crystal, symmetry, system, method, remark, result
α-cristobalite SiO2(101) surface with 4.9 single silanol groups per nm², -, "gain peak (mostly the B-O stretch of OH bonded to B) in the infrared difference spectrum (after less before, reacting groups only, field normal to the surface, 20 cm-1 line width) of the step B-O-H* + Hf(NMe2)4 → B-O-Hf(NMe2)3* + HNMe2 (earlier: BCl3 binds at O-H and loses Cl as HCl, then H2O replaces the grafted group's Cl with OH, releasing HCl (twice)), computational cell 1.6 nm² in area", r2SCAN+rVV10, such values missed their lab check in r2SCAN+rVV10; the product may have lower forms, ν̃_harm 1313 1/cm
adsorbate-free InP(110), -, "etch step (*Cl)(*PCl)InCl2 → the surface without it + InCl3(g) (InCl3 leaving; once the site has reacted with 3 Cl2), periodic surface cell, 1.47 nm² in area", r2SCAN+rVV10, not checked against measurements; it's only for a move to another site, reaction energy excluding product desorption 0.00 eV
zinc blende CdTe, -, "Te_i center, total magnetic moment 0 μB for q = +2 and 1 μB for q = +1", r²SCAN, the same atoms are lower as another defect; one charge would lose its carrier to a band; such energies were too low in their lab check, "vertical optical emission energy, conduction band to defect, charge +2 before capture 0.54 eV; vertical photoionisation energy for hole release from charge state +2 0.64 eV"
H interstitial near the interfaces of ZrO2 on SiO2 on Si(001), -, "first SiO2/ZrO2 interface (no. 2), 0.7 Å into the amorphous SiO2, 1 O bonding in the +1 charge state, 1 Zr bonding in the -1 charge state", r²SCAN, one site in one model; shallow levels aren't counted; its depth differs with its charge, stable charge state at the Si VBM 1 e; stable charge q with the Fermi energy at the bottom of the Si conduction band -1 e
heavily tellurium-doped β-Ga2O3 (C2/m) with dopants occupying 4.17% of the gallium sites (1.6×10²¹ atoms/cm³), -, "periodically repeated neutral dopants, site with 6 O neighbors and point symmetry m, r2SCAN lattice constants of the pristine host, no SOC", TASK on r2SCAN geometries, "not checked against measurements; another form is close in energy, and other methods may prefer it", "computed second-lowest majority-spin in-gap impurity band, mean energy above the VBM 3.60 eV; computed bottom of the second-lowest in-gap impurity band in the majority-spin channel, referenced to the valence band maximum 3.45 eV; computed E_top of the second-lowest majority-spin gap impurity band, referenced to EV 3.68 eV; occupation of the second-lowest majority-spin in-gap impurity band 100 %; share on Te of the second-lowest majority-spin impurity band in the gap 54 %; percentage of the second-lowest-energy majority-spin dopant-induced gap band residing on atoms next to tellurium 32 %"
gas-phase reaction Ru(C2H5)Cp(CO)2 + Si(NH2)4 → Ru(C2H5)(NH2)(CO)2 + Si(NH2)3(cyclo[CHCHCHCHCH]), -, second reactant: a molecular model of an amino group; surface modeled: silicon nitride, PBE0-D3(BJ)//ωB97X-D3(BJ), "not checked against measurements; another of the model's groups binds in the highest saddle, which may lie too low", enthalpy of the singlet transition state for step 2 of 2 relative to the separated reactants at 298 K 142.3 kJ/mol
cubic NiAl, Pm-3m, "Re diffusing by the vacancy mechanism, replacing nickel, with a nickel-site vacancy as its partner", RPBE on r2SCAN geometries, not checked against measurements, "vacancy–solute binding energy, positive for attraction 0.07 eV"
hexagonal La2O3, P-3m1, "Mn on La's site, charge +1, spin 3/2, about Cs symmetry, nucleus: La with 7 O at 2.36 to 2.70 Å, 3.95 Å from the atom with the most spin, mean of 2 alike", r2SCAN on HSE06 geometries, this charge is never the stable one, ∫(ρ↑ − ρ↓) dV over the atom's Voronoi cell 0.001 electrons
reaction Ti(CH3)2Cp2* + H* → Ti(CH3)2(Cp)* + CpH* on Si/Ti-terminated C54-TiSi2(131) (axes a < b < c), -, -, harmonic transition-state theory on RPBE//rev-vdW-DF2, "the path may rise further; only an estimate, as no saddle converged", "base-10 logarithm of the per-site forward rate constant in s⁻¹ at 200 °C and unit coverages 6.7; base-10 logarithm of the per-site forward rate constant in s⁻¹ at 300 °C and unit coverages 7.6; base-10 logarithm of the per-site forward rate constant in s⁻¹ at 400 °C and unit coverages 8.3; log₁₀(k_−1/s⁻¹), reverse step, per site with θ = 1 for each reacting adsorbate, T = 300 °C 3.1"
amorphous oxide of In and Zn in the atomic ratio 2:1, -, "O atom (bonded to 2 In and 1 Zn; to 2 In and 2 Zn without the defect; 2.56 Å from the defect) at an O vacancy (charge +2; the missing O was bonded to 4 In and 1 Zn; nearest metals Zn at 2.3 Å, In at 2.4 Å, In at 2.4 Å, In at 2.5 Å and In at 2.8 Å)", HSE06 on r2SCAN geometries, such values missed their lab check; a learned potential made the glass; includes a lasting rearrangement of the glass, nuclear quadrupole coupling constant C_Q of ¹⁷O 5.91 MHz
bare In0.5Ga0.5As (110) substrate, -, "surface In atom (bonded to 3 As, and to O of the adsorbate; 0.5 Å below the adsorbate-free surface's top heavy atom) beside intact adsorbed O2, areal coverage of 0.69 per square nanometer", PBEsol ΔSCF on r2SCAN+rVV10 geometries, "its lab check passed, but had no case like this; the alloy is an ordered stand-in; a bond of the surface opens", In 3d5/2 core-level shift with respect to the substrate line 0.23 eV
a-InGaZnO4 surface at a coverage of 6.9 OH/nm², -, "gain peak (mostly the O-H stretch of OH bonded to Ga and Mo) in the infrared difference spectrum (after less before, reacting groups only, field normal to the surface, 20 cm-1 line width) of the step O-H* + MoO2Cl2 → O-MoO2Cl* + HCl, computational cell 1.2 nm² in area", r2SCAN+rVV10, "not checked against measurements; one small patch, and a learned potential made the glass; the product may have lower forms", ΔIIR gained per cell (equal-height single line) 5.1 km/mol
4H-SiC, P63mc, "S_C-As_Si pair, minimum-energy configuration at every charge state", DD-r2SCAN, not checked against measurements, "minimum principal component of the elastic dipole tensor, charge state +1, Fermi level at the valence band maximum (positive for expansion) 20.6 eV; elastic dipole tensor, middle principal component, q = +1, EF at VBM, positive if the defect expands the lattice 20.6 eV; highest principal component of the elastic dipole tensor, P_max (charge state +1, Fermi level at the valence band maximum, positive for expansion of the host) 22.5 eV"
the reaction CH3CH2I* → CH2CH2I* + H* on Ru(0001) precovered with 11.8 F per nm², -, 1.02 nm² cell, harmonic transition-state theory on rev-vdW-DF2, "this method missed its lab check on clean surfaces' barriers; the barrier may be far too high, as the path may not begin at the reactant's lowest pose", "log10 k_fwd (s⁻¹) at 200 °C -6.4; log10 k_fwd (s⁻¹) at 300 °C -3.2; log10 k_fwd (s⁻¹) at 400 °C -1.0; log₁₀(k_−1/s⁻¹), reverse step, per site with θ = 1 for each reacting adsorbate, T = 300 °C 12.0; log10 γ (reaction probability per gas-phase collision with the surface, no blocking by the layer, 300 °C) -8.6"
otherwise hydrogen-terminated Ge(110) surface, -, "band of the Si-C stretch of CH3 bonded to Si (mixed with the wag of SiH2 bonded to C and Ge; one mode per cell) at the reacting site after the step SiH3CH3(g) → SiH2CH3* + H* (at two bonded surface atoms (bare Ge and bare Ge)), computational cell 1.4 nm² in area", r2SCAN+rVV10, the product may have lower forms, contrib. of named motion to band 75 %
gaseous Cr(OAc)3⁻, -, "quintet, anion of: tris(acetato)chromium", ωB97X-D3(BJ), -, Hirshfeld charge on Cr 0.51 e; least positive Hirshfeld charge on one acetato ligand -0.54 e; most positive Hirshfeld charge on one acetato ligand -0.44 e; Hirshfeld spin on Cr 3.73; Hirshfeld spin population on each acetato ligand 0.09